{"compound": "non-crystalline InGaZnO4", "system": "H atom (neighbours Zn at 1.75 Å (which has 3 O), In at 2.01 Å (4 O); nearest O at 2.70 and 2.78 Å) at an O vacancy holding one H (charge +1; as H on metal; the missing O was bonded to 1 In and 2 Zn; nearest metals Zn at 2.0 Å, In at 2.1 Å, Zn at 2.3 Å, Ga at 2.8 Å and Ga at 3.0 Å)", "method": "LAK on r2SCAN geometries", "remark": "such values missed their lab check, which had only other elements; a learned potential made the glass", "quadrupole coupling C_Q of ²H [MHz]": 0.051, "field-gradient asymmetry η": 0.17}
{"compound": "ReO3Me adsorbed on hydroxylated α-Al2O3(0001), with 15.3 bridging OH per nm²", "system": "coverage 0.73 per nm², intact", "method": "RPBE-D3//r2SCAN+rVV10", "remark": "not checked against measurements", "adsorption energy (negative if bound) [eV]": -0.93}
{"compound": "Si2N2O", "space_group": "Cmc21, orthorhombic", "system": "antisite N on the O sublattice, charge -1, Cs symmetry, local vibrational mode: the 2nd highest of 2, in a phonon gap", "method": "r2SCAN", "remark": "its lab check passed, but had no case like this; may lie within the host's longitudinal optical band", "harmonic wavenumber [cm-1]": 800, "harmonic wavenumber (¹⁵N in place of ¹⁴N at the defect's N) [cm-1]": 796}
{"compound": "amorphous In-Ga-Zn oxide (In:Ga:Zn = 1:1:2)", "system": "In atom (neighbours O at 2.13, 2.17, 2.20, 2.33, 2.39, 2.46 and 2.57 Å; nearest metal Ga at 3.19 Å; 4.17 Å from the defect) at an O vacancy (charge +1; the missing O was bonded to 1 In, 1 Ga and 1 Zn; nearest metals Ga at 1.6 Å, In at 2.0 Å, Zn at 2.4 Å, Zn at 3.2 Å and Zn at 3.3 Å)", "method": "r2SCAN", "remark": "a learned potential made the glass; this form is never the stable one in HSE06", "net s spin on the atom (in its PAW sphere) [electrons]": 0.003, "net p spin on the atom (in its PAW sphere) [electrons]": 0.000, "net d spin on the atom (in its PAW sphere) [electrons]": 0.000}